DFT results

formula & space group & system & method & remark & result & observed \\
\hline
In4N2PSb & Cm & - & DFT (r2SCAN) & - & heat of formation 0.11 eV/atom & - \\
trigonal Ga₂InAlO₆ & P3̄m1 & ε_biax = +0.5% in the (0001) plane & GLLB-SC & doubtful & harmonic mean of the directional hole effective masses 2.107 mₑ & - \\
h-BN & P6₃/mmc & -4.5% (0001) biaxial strain, out-of-plane dimension fixed & DFT (LDA) & - & strain-induced change in total energy 138.3 meV per atom; direction-averaged in-plane stress σ_ip (positive for tension) -62.10 GPa & - \\
TaNbSe3 & P21/m & -3% uniaxial strain along [010] & PET-OMAD-S (machine-learned potential) & - & volume per atom 19.3 Å³/atom & - \\
monoclinic Hg₂Zn₂SeTe₃ & Pm & - & SevenNet-0 (machine-learned potential) & - & volume per atom 31.6 Å³/atom & - \\
Al4TeSe2S & P3m1 & - & MACE-MPA-0+D3(BJ) (machine-learned potential) & - & heat of formation -0.59 eV/atom & - \\
Ru2Ni2SiGe3 & Pm & - & PET-OMat-S (machine-learned potential) & - & minimum optical phonon frequency ω_min at the Γ point (imaginary modes negative) 103.8 cm⁻¹ & - \\
C11b NbSi₂ & - & - & SevenNet-l3i5 (machine-learned potential) & - & heat of formation -0.48 eV/atom & NbSi2 (P6222): formation enthalpy -32.1 kcal/mol, or -0.464 eV/atom (298 K) \\